According to HSE06, a Co interstitial in zinc-blende ZnS [F-43m, No. 216] (remark: a lower state may be missing; this method missed its lab check) has a highest thermodynamically stable charge state of 2 e and a lowest charge state that is stable of 0.00 e.